DFT results

crystal & symmetry & method & remark & result \\
\hline
Rb2MgSiTe4 & #121 & r²SCAN+rVV10 & - & shear modulus of elasticity 12 GPa; Young's modulus 31 GPa \\
AgC6F5 & #63 & r²SCAN+rVV10 & - & interchain binding energy 252 meV/Å \\
Sr2Cr3As2O2 & #139 & r²SCAN+rVV10 & - & V/N 17 Å³ per atom \\
LiPd6Pt & #225 & r2SCAN meta-GGA & - & bulk modulus 170 GPa \\
Pt3Ti(SO4)4 & #1 & HSE06 hybrid DFT & - & calculated minimum direct energy gap 2.75 eV \\
La3ScO6 & #148 & r²SCAN+rVV10 & - & energy of the next band above the CBM at the same k-point, relative to the CBM 0.21 eV; minimum splitting between the top two valence bands near the VBM 0.00 eV; effective hole mass m_h* along the direction of smallest mass 5.39 m₀; highest hole effective mass in any crystal direction 5.93 m₀; energy separation between the VBM and the opposite-spin valence band edge 0.00 eV; splitting between the top two valence bands at the VBM 0.17 eV \\
BaSr3Ti4O12(211) surface & #107 & r2SCAN meta-GGA & may be polar & specific surface energy 2.2 J/m² \\
Sc3CuSi2(101) surface & #62 & r²SCAN+rVV10 & - & WF 3.0 eV \\